Calculated properties

r2SCAN+U predicts that Co3OF5 (P-1, #2) has an energy above hull of 43 meV/atom and a density of 4.72 g/cm³.
r2SCAN gives CaY2IrO6 (P21/c, #14) a Neel temperature of 1.9 K, a mean field temperature of 6.0 K, a Curie Weiss temperature of -4.1 K, a magnon bandwidth of 4.4 meV and a fastest magnon speed of 2.4 km/s.
r2SCAN predicts that Ba2ZrF8 (Pnma) has a volume of 15 Å³/atom.
HSE06 gives NiMnTe (F-43m, #216) a theoretical least direct gap of 0.28 eV.
r2SCAN gives NiIr2Se4 (Fd-3m) a theoretical band gap with spin-orbit coupling of 0.00 eV.
r2SCAN gives Zr3Bi (P4/mmm, #123) a colour CIELAB (L*) of 78, a colour CIELAB (a*) of -1, a colour CIELAB (b*) of 2 and a colour CIELAB (C*) of 2.
r2SCAN gives Cr2IrC (P63/mmc, #194) a sizes of spin moments (with spin-orbit coupling, Cr) of 1.49 μB.
HSE06 gives C14H34B18CoOS4 (P1) a theoretical band gap of 0.8 eV.